## Ba2ZnSi3 [Fmmm], neutral Si vacancy (site 1 of 2), 24-atom cell, from the pure elements
OFR2 results
remark: doubtful: it includes the strain energy of another functional's geometry
defect formation energy: 2.16 eV